{"formula": "α-Al2O3", "sg": "R-3c", "case": "F on O's site, charge -1, F relaxed off the site, like an interstitial beside a vacancy", "xc": "PBEsol (partly with r2SCAN force constants) + T-matrix", "remark": "not checked against measurements; the defect's scattering is probably a little low; a charged defect's resonance can depend on the cell's size", "first (lowest) phonon-scattering resonance frequency, from phase shifts, whether sharp or broad [THz]": 3.0}
{"formula": "RuSi", "sg": "Pm-3m", "case": "W_Si", "xc": "PBEsol on r2SCAN geometries", "remark": "not checked against measurements; may not be converged with the cell's size", "solution energy of W relative to bulk W and bulk Si [eV]": 3.04}
{"formula": "the gas-phase ligand exchange WBr5 + GeH4 → WHBr4 + GeH3Br", "xc": "PW6B95-D3(BJ)//ωB97X-D3(BJ)", "remark": "not checked against measurements; strong spin-orbit coupling is left out", "reaction enthalpy ΔHr (298 K) [kJ/mol]": 8.4}
{"formula": "outward diffusion of F at the Co/Si-terminated CoSi2(110) surface", "case": "the most weakly bound atom of an adsorbed layer of 9.9 F atoms/nm² (8 per cell), with the others left on the surface, from its most stable site up to 2.15 Å deep to that on the surface", "xc": "RPBE on rescaled rev-vdW-DF2 geometries", "remark": "not checked against measurements; the shallow and deep sites lie at nearly one depth; the layer reconstructs the surface, and other reconstructions may be lower; the saddle leads to a state with another adatom moved; not the effective barrier, as the route passes a lower minimum that would trap the atom", "energy of the saddle point relative to the starting site, without zero-point energy [eV]": 0.16}
{"formula": "amorphous oxide of Ga and Zn in the atomic ratio 1:5", "case": "O atom (bonded to 4 Zn; 3.86 Å from the defect) at interstitial H (charge -1; as a hydroxyl; nearest metals Zn at 2.5 Å, Zn at 2.5 Å, Zn at 2.8 Å, Zn at 2.9 Å and Ga at 3.0 Å)", "xc": "HSE06 on r2SCAN geometries", "remark": "such values missed their lab check; a learned potential made the glass; metals trap two of the electrons, and in HSE06 such forms are almost never as stable as charge +1; includes a lasting rearrangement of the glass", "¹⁷O C_Q [MHz]": 3.21}
{"formula": "amorphous HfAl2O5", "case": "reaction Hf-O + NH3 → Hf-NH2 + H-O of one molecule with one Hf-O bond, at one 1.96 Å bond picked for a low product, with the attacked Hf bonded to 6 O, and the leaving O to 2 Hf at an angle of 139° to the bond, in the product", "xc": "r2SCAN+rVV10", "remark": "a learned potential made the glass; other bonds change too", "separation between the Hf under attack and the departing O [Å]": 3.94, "interatomic distance from the attacked Hf center to the N of the reacting molecule [Å]": 2.18, "distance between the attacking molecule's nitrogen and the transferring hydrogen [Å]": 3.73, "distance between the leaving O and the transferred H [Å]": 0.98}
{"formula": "the reaction C2H5* → CH3* + CH2* on Al/Cu-terminated θ-CuAl2(101)", "xc": "RPBE//rev-vdW-DF2", "activation energy from the adsorbed reactant [eV]": 2.09}
{"formula": "a-InGaZnO (In:Ga:Zn = 4:1:1)", "case": "O atom (neighbours In at 2.13 Å (which has 5 O), In at 2.16 Å (5 O), In at 2.29 Å (6 O), In at 2.49 Å (6 O); 3.67 Å from the defect) at an O vacancy holding one H (charge +1; as H on metal; the missing O was bonded to 3 In; nearest metals In at 2.1 Å, In at 2.2 Å, In at 2.9 Å, In at 3.7 Å and In at 3.7 Å)", "xc": "r2SCAN", "remark": "such values missed their lab check; a learned potential made the glass", "¹⁷O C_Q [MHz]": -1.93, "EFG asymmetry parameter η": 0.29}
{"formula": "ZrSiO4", "sg": "I41/amd", "case": "Ag_Si, best-case growth conditions for incorporation, μ_Ag = 0 eV and μ_Si = -7.11 eV with the elemental standard states as zero", "xc": "r2SCAN with HSE06 band edges", "remark": "not converged with the cell's size; not checked against measurements", "formation energy with the Fermi level at midgap [eV]": 4.14}
{"formula": "Pt(PF3)2 adsorbed on Si-terminated PtSi(011) (axes b < a < c) precovered with 10.1 Si per nm²", "case": "1.58 nm² cell", "xc": "optB88-vdW//rev-vdW-DF2", "remark": "the same calculation in rev-vdW-DF2 missed its lab check on clean surfaces", "formation energy ΔEf with respect to solid platinum and gaseous HF, PH3 and H2 [eV]": -5.83, "E_ads − E_ads(clean surface), positive if weaker [eV]": -0.29}
{"formula": "a single In adatom on monolayer 1T-PtSe2", "xc": "HSE06//r2SCAN+rVV10", "remark": "the same calculation in r2SCAN+rVV10 missed its lab check on barriers; may depend on the cell and k-mesh", "Ea for hopping along the fast-diffusion direction [eV]": 0.118}
{"formula": "amorphous In-Ga oxide (In:Ga = 1:2)", "case": "Ga atom (bonded to 5 O; 3.49 Å from the defect) at an O vacancy holding one H (charge +1; as H on metal; the missing O was bonded to 3 Ga; nearest metals Ga at 1.6 Å, Ga at 2.8 Å, Ga at 2.9 Å, In at 3.1 Å and Ga at 3.5 Å)", "xc": "LAK on r2SCAN geometries", "remark": "such values missed their lab check; a learned potential made the glass", "nuclear quadrupole coupling constant C_Q of ⁷¹Ga [MHz]": 17.8}
{"formula": "W diffusion along the Σ11 (332)[1-10] symmetric tilt grain boundary in bcc Mo", "xc": "PBEsol", "remark": "the same calculation in r2SCAN missed its lab check", "relative stability of substitutional W (energy above the lowest-energy W state there) [eV]": 0.00, "relative energy of the substitutional W–vacancy pair on Mo sites, referenced to the most stable W state there [eV]": 1.86, "relative energy of the W interstitial or interstitialcy, referenced to the most stable W state there [eV]": 2.30}
{"formula": "unsupported 4-cation-layer slab model of the rutile (P42/mnm) GeO2 (110) surface", "case": "2×1 cell (36 Å²), 1 O on each side, each exchanged for 2 F", "xc": "r2SCAN+rVV10", "remark": "not checked against measurements", "⟨q_Bader⟩ of cations in cation layer 1 (surface layer = 1, average of both faces) [e]": 2.57, "⟨q_Bader⟩ of cations in cation layer 2 (surface layer = 1, average of both faces) [e]": 2.59}
{"formula": "amorphous Si3N4 with 4.3 NH2 and 4.3 NH per nm²", "case": "reaction NH2* + H2O2 → OOH* + NH3 (surface group's replacement), 1.16 nm² cell", "xc": "rev-vdW-DF2//r2SCAN+rVV10", "remark": "not checked against measurements; its edge-sharing tetrahedra may be unusually reactive; one patch of a glass that a learned potential made", "E(separated products) − E(separated reactants) [eV]": -0.47, "energy of reaction with all products still adsorbed, relative to the isolated reactants [eV]": -0.77, "volatile by-product desorption energy [eV]": 0.30}
{"formula": "wurtzite AlN", "sg": "P63mc", "case": "Ca on Al's site next to Mg on Al's site, charge -1, spin 1/2, about Cs symmetry, nucleus: N with 4 Al at 1.86 to 1.91 Å, 2.8 Å from the atom with the most spin, mean of 2 alike", "xc": "PBEsol on HSE06 geometries", "¹⁴N isotropic hyperfine coupling constant [MHz]": 2.22, "¹⁴N dipolar HFCC A_dip (A∥ = A_iso + 2A_dip) [MHz]": 3.06, "¹⁴N nuclear quadrupole coupling constant [MHz]": 0.11, "local spin population from Voronoi analysis [electrons]": 0.056}
{"formula": "interstitial F in a stack of amorphous HfO2 between TiN(001) electrodes", "case": "9.1 Å from the electrode's outer plane at interface 2, in the amorphous HfO2, 8.6×10¹³ per cm²", "xc": "r2SCAN", "remark": "one site in one model; the defect moves or rebonds away from this site", "charge state of the defect when the electrode sets the Fermi level [e]": -1, "number of electrons transferred from the defect to the electrode (Bader)": -0.39, "qB(F), the net Bader charge [e]": -0.81, "nearest-neighbour distance of the F atom (F–Hf) [Å]": 2.140}
{"formula": "the reaction (CH3)2NNH2* → CH3N(CH2)NH2* + H* on Ru(0001) precovered with 1.3 dmpd per nm²", "case": "1.59 nm² cell, dmpd: 2,4-dimethylpentadienyl", "xc": "harmonic transition-state theory on optB88-vdW//rev-vdW-DF2", "remark": "the same calculation in rev-vdW-DF2 missed its lab check on clean surfaces' barriers; any barrier to entering the layer is left out; may be too fast, as any rise to the separated fragments isn't counted", "log10(reaction probability per collision from the gas) at 300 °C, site blocking by the layer ignored": 0.0}
{"formula": "MgZnO2 (Pmc2₁) with 3.12% Zr on the Mg site, 6.6×10²⁰ Zr atoms/cm³", "case": "ordered alloy supercell, periodic charge-neutral doping, pristine r2SCAN lattice constants, SOC not included", "xc": "r2SCAN", "remark": "not checked against measurements", "Ē_d − EV of the lowest Zr d level in the CB [eV]": 4.68, "lower band edge of the lowest Zr d resonance in the conduction band, referenced to the valence band maximum [eV]": 4.62, "E_top − E_VBM of the lowest Zr d resonance in the conduction band [eV]": 4.74, "filling of the lowest Zr d level in the conduction band [%]": 0.0, "Zr site-projected fraction of the lowest Zr d-like CB state [%]": 66}
{"formula": "InAl7N8", "sg": "Cm", "case": "B on In's site, an ordered alloy, with the pure elements as reservoirs", "xc": "HSE06", "remark": "not checked against measurements", "formation energy (charge +1, Fermi level at VBM) [eV]": -2.03}
{"formula": "amorphous oxide of In and Zn in the atomic ratio 1:2", "case": "O atom (bonded to 2 In and 2 Zn; 2.89 Å from the defect) at interstitial H (charge -1; as H on metal; nearest metals Zn at 1.8 Å, In at 2.0 Å, In at 2.1 Å, Zn at 2.9 Å and Zn at 2.9 Å)", "xc": "LAK on r2SCAN geometries", "remark": "such values missed their lab check; a learned potential made the glass; usually not the lowest form at this charge; includes a lasting rearrangement of the glass", "¹⁷O C_Q [MHz]": -0.95}
{"formula": "vitreous La2Si2O7", "case": "reaction Si-O + HBr → Si-Br + H-O of one molecule with one Si-O bond, scission of one 1.7 Å bond chosen for its low-energy product, with 4 O around the attacked silicon and 2 Si subtending 140° at the leaving oxygen", "xc": "r2SCAN+rVV10", "remark": "this method missed its lab check on reaction energies; a learned potential made the glass; other bonds change too; the search is unsure in glasses with a metal; the molecule splits at another bond first", "Gibbs free energy of reaction at 25 °C with each gas at 1 bar [eV]": 0.01, "Gibbs free energy of reaction at 400 °C with each gas at 1 bar [eV]": 0.59, "Gibbs free energy of reaction at 900 °C with each gas at 1 bar [eV]": 1.32}
{"formula": "arsenic vacancy with 2 added hydrogen atoms near the interface of Al2O3 on Ga-terminated GaAs(001)", "case": "1.7 Å below interface 1 on the GaAs side, top Al2O3/cation-terminated GaAs(001) interface", "xc": "r2SCAN", "remark": "one site in one model; the defect moves or rebonds away from this site; includes a wider rearrangement of the stack; a lower state of another sort isn't counted; not checked against measurements", "passivation energy referenced to molecular H2 (negative = exothermic, EF at mid-gap of GaAs) [eV]": -1.12}
{"formula": "amorphous In-Ga-Zn oxide (In:Ga:Zn = 3:1:1)", "case": "In atom (bonded to 6 O; 3.94 Å from the defect) at interstitial H (charge -1; as a hydroxyl; nearest metals Ga at 2.4 Å, Ga at 2.4 Å, In at 3.0 Å, In at 3.0 Å and Zn at 3.3 Å)", "xc": "r2SCAN", "remark": "not checked against measurements; a learned potential made the glass; metals trap two of the electrons, and in HSE06 such forms are almost never as stable as charge +1; includes a lasting rearrangement of the glass; without the cell's charged background, about 0.2 eV higher per unit of positive charge; with the core hole its sign may differ", "initial-state In 1s binding energy relative to the average for indium in the defect-free film [eV]": 0.32, "In 1s binding energy shift without final-state effects, relative to the same atom in the absence of the defect [eV]": 0.15}